DFT results

Formula	Space group	Case	Theory	Remark	Result
Ga2AsSb	R3m, #160	-	SevenNet-l3i5 (machine-learned potential)	-	enthalpy of formation -0.22 eV per atom
TiMnV4Mo2	Pmmn, #59	-	r2SCAN	-	near-Fermi-level density of states (DOS, window half-width ≈ 0.4 eV) 1.020 states/eV per atom
YAgSe2	P-421m, #113	-	r2SCAN	-	lowest optical-branch frequency at the BZ center (negative for an imaginary mode) 37.09 cm-1
Pd9AuSn2	P4/mmm, #123	-	r2SCAN+SOC	-	theoretical electronic band gap 0.00 eV
HgCoS2	R-3m, #166	-	HSE06	-	near-Fermi-level density of states (DOS, window half-width ≈ 0.2 eV) 0.451 states/eV per atom; ⟨vF⟩ 5.109 10⁵ m/s
TiAu6In	C2/m, #12	-	r2SCAN	-	atomic volume 17.7 Å³/atom
AgTlRuF6	F-43m, #216	-	PBEsol	-	enthalpy of formation -1.53 eV per atom
Rb2CaMgSb2	Ima2	-	PBEsol	-	electron effective mass 0.18 mₑ
Ni8AuAgSn2	P3m1, #156	-	HSE06	-	atomic volume 13.1 Å³/atom
Mn5CoIn6	Immm, #71	-	PBEsol	-	near-Fermi-level density of states (DOS, window half-width ≈ 0.4 eV) 0.952 states/eV per atom; near-EF spin polarization -35.38 %; highest spin moment of any atom 2.917 Bohr magnetons
Zr2TiS6	P-31m, #162	P-31m ordering, 33% unlike pairs	PBE0-1/3	doubtful: it includes the strain energy of another functional's geometry	energy difference ΔE with respect to the P-31m arrangement having 67% dissimilar-atom pairs 4.672 meV per atom
Hf2Co6C	Fm-3m, #225	-	PET-OMat-S (machine-learned potential)	without LO-TO splitting	highest optical phonon frequency at Γ 611 cm-1
Nb2CoAl3	Cmmm, #65	-	PBEsol+DMFT	-	highest long-lived on-site d-electron moment in the paramagnetic (PM) phase 0.536 Bohr magnetons; maximum equal-time d-shell moment 1.724 Bohr magnetons; quasiparticle mass enhancement factor m*/mb 1.559
K2VBr6	Fm-3m, #225	FM ordering	vdW-DF-cx	-	net magnetic moment μ 0.11 μB per atom
InGa4AlN6	P3, #143	-1.5% [0001] uniaxial strain	HSE12s	-	theoretical electronic band gap 3.23 eV
C24H10F24N10Co2	P-1	-	HSE06	-	theoretical lowest direct band-gap energy E_dir 4.228 eV
Ba4Sn2Bi5	P2/m, #10	-	PBEsol	-	enthalpy of formation -0.72 eV per atom
ThCuPO	P4/nmm, #129	-	LAK	doubtful: it includes the strain energy of another functional's geometry	enthalpy of formation -2.22 eV per atom
ZrTi6Sn4	R-3m, #166	biaxially strained by -2% in the (0001) plane	PBEsol	-	atomic volume 18.1 Å³/atom
MgCd6Se5Te2	R3m, #160	-	PBEsol	doubtful: the gap is so narrow that the bands may be crossed or inverted	theoretical lowest direct band-gap energy E_dir 0.054 eV
CsKTeF6	P312, #149	+2.4% [0001]/[11-20] shear strain	DD-RSH-CAM	-	theoretical electronic band gap 8.45 eV
WAlO4	Cmmm, #65	+0.75% [010] uniaxial strain	LDA	-	near-Fermi-level density of states (DOS, window half-width ≈ 0.2 eV) 0.220 states/eV per atom
Ni3Co3Ga2	Pmmm, #47	biaxially strained by +2.4% in the (001) plane	HSE06	doubtful: the cell isn't fully relaxed	atomic volume 12.0 Å³/atom
In2CS	I-42d, #122	+3% [110] uniaxial strain	MACE-MPA-0 (machine-learned potential)	-	elastic strain energy 3.605 meV per atom; σ (uniaxial, tension positive) 1.805 GPa